Computed values

r2SCAN-D4/SMD//B3LYP-D4 with no outer waters predicts that [GeF<sub>2</sub>(OH)<sub>4</sub>]²⁻ + HF ⇌ [GeF<sub>3</sub>(OH)<sub>3</sub>]²⁻ + H<sub>2</sub>O in water (remark: not checked against measurements, and ωB97M-V/SMD's mean absolute error on binding constants is 8.1 log units) has a log10 of the equilibrium constant at 25 °C of 10.9. ωB97M-V/C-PCM//B3LYP-D4 with no outer waters gives the substitution step from [Hf(OH)<sub>4</sub>(H<sub>2</sub>O)<sub>2</sub>] + C<sub>2</sub>H<sub>5</sub>NO<sub>2</sub> to [Hf(C<sub>2</sub>H<sub>4</sub>NO<sub>2</sub>)(OH)<sub>3</sub>(H<sub>2</sub>O)<sub>2</sub>] + H<sub>2</sub>O in water (ligand, in any protonation state: acetohydroxamate) (remark: not checked against measurements, and ωB97M-V/SMD's mean absolute error on binding constants is 8.1 log units) a log10 of the equilibrium constant at 25 °C of 6.0. PBE0-D3(BJ)/SMD//B3LYP-D4 with no outer waters gives the substitution step from [Hf(C<sub>2</sub>O<sub>4</sub>)(OH)<sub>2</sub>(H<sub>2</sub>O)<sub>3</sub>] + C<sub>2</sub>H<sub>2</sub>O<sub>4</sub> to [Hf(C<sub>2</sub>O<sub>4</sub>)<sub>2</sub>(H<sub>2</sub>O)<sub>4</sub>] + H<sub>2</sub>O in water (ligand, in any protonation state: oxalate) (remark: not checked against measurements, and ωB97M-V/SMD's mean absolute error on binding constants is 8.1 log units) a log10 of the equilibrium constant at 25 °C of 10.2. r2SCAN-D4/SMD//B3LYP-D4 with no outer waters gives the aqueous equilibrium [SiF3(OH)2]⁻ + HF ⇌ [SiF4(OH)]⁻ + H2O (remark: not checked against measurements, and ωB97M-V/SMD's mean absolute error on binding constants is 8.1 log units) a log10 of the equilibrium constant at 25 °C of 7.2.